Compound & Symmetry & Functional & Density [g/cm³] & Energy above competing phases [meV/atom] & Cohesive energy [eV/atom] & States at Fermi level [per eV per atom] \\
\hline
YFe$_2$O$_4$ & R$\bar{3}$m & r2SCAN+rVV10 & 5.12 & 74 & 6.05 & 0.15 \\
Zn3FeSe4 & Cm & r²SCAN & 5.19 & 37 & 3.10 & 0.00 \\